ZrIr (Cmcm), relaxed using the r2SCAN functional, a the shortest axis and b the longest by LAK -> ballistic conductance per area (across the (001) plane) 0.348 ×10¹⁵ S/m², ballistic conductance per area (across the (100) plane) 0.615 ×10¹⁵ S/m², ballistic conductance per area (across the (010) plane) 0.192 ×10¹⁵ S/m², ballistic conductance per area (across the (110) plane) 0.608 ×10¹⁵ S/m², ballistic conductance per area (across the (101) plane) 0.550 ×10¹⁵ S/m², ballistic conductance per area (across the (011) plane) 0.342 ×10¹⁵ S/m²
LuNi2Al3 (P6/mmm), r2SCAN structure by r²SCAN -> ballistic conductance per area (across the (0001) plane) 0.494 ×10¹⁵ S/m², ballistic conductance per area (across the (10-10) plane) 0.428 ×10¹⁵ S/m², ballistic conductance per area (across the (11-20) plane) 0.425 ×10¹⁵ S/m², ballistic conductance per area (across the (10-11) plane) 0.510 ×10¹⁵ S/m²
SrIn (Fdd2), r2SCAN-relaxed structure, c < a < b by GGA-PBEsol -> ballistic conductance per area (across the (111) plane) 0.0986 ×10¹⁵ S/m²
Ti₃B₄ (Immm) by GGA-PBEsol (remark: not checked against measurements) -> ballistic conductance per area (across the (111) plane) 0.625 ×10¹⁵ S/m², ballistic conductance per area (mean over all planes) 0.548 ×10¹⁵ S/m²
Zr₂NiAs₂ (P6₃/mmc), cell and coordinates from the r²SCAN meta-GGA by r²SCAN + spin-orbit coupling -> ballistic conductance per area (across the (0001) plane) 0.158 ×10¹⁵ S/m², ballistic conductance per area (across the (10-10) plane) 0.158 ×10¹⁵ S/m², ballistic conductance per area (across the (11-20) plane) 0.156 ×10¹⁵ S/m², ballistic conductance per area (across the (10-11) plane) 0.160 ×10¹⁵ S/m²
Pd₂Tl (Pnma), geometry optimized at the r²SCAN level, axis convention b < a < c by r²SCAN -> ballistic conductance per area (across the (111) plane) 0.527 ×10¹⁵ S/m²
Sc₅Ge₃ (P6₃/mcm), cell and coordinates from the r²SCAN meta-GGA by LAK -> ballistic conductance per area (across the (0001) plane) 0.231 ×10¹⁵ S/m², ballistic conductance per area (across the (10-10) plane) 0.200 ×10¹⁵ S/m², ballistic conductance per area (across the (11-20) plane) 0.198 ×10¹⁵ S/m², ballistic conductance per area (across the (10-11) plane) 0.228 ×10¹⁵ S/m²
Zr₅Pd₉P₇ (Amm2), relaxed using the r2SCAN functional, a the shortest axis and b the longest by LAK -> ballistic conductance per area (across the (001) plane) 0.151 ×10¹⁵ S/m², ballistic conductance per area (across the (100) plane) 0.132 ×10¹⁵ S/m², ballistic conductance per area (across the (010) plane) 0.105 ×10¹⁵ S/m², ballistic conductance per area (across the (110) plane) 0.132 ×10¹⁵ S/m², ballistic conductance per area (across the (101) plane) 0.151 ×10¹⁵ S/m², ballistic conductance per area (across the (011) plane) 0.151 ×10¹⁵ S/m²